DFT results

| formula | space group | functional | result |
|---|---|---|---|
| CuPt3O8 | R-3m, no. 166 | r2SCAN+rVV10 | size of the spin moment per copper atom with spin-orbit interaction included 0.90 Bohr magnetons |
| V2Te2O7F2 | P-1, no. 2 | r2SCAN+U+rVV10 | size of the spin moment per vanadium atom with spin-orbit interaction included 0.72 Bohr magnetons; net μ_spin (SOC) 2.00 μB per formula unit |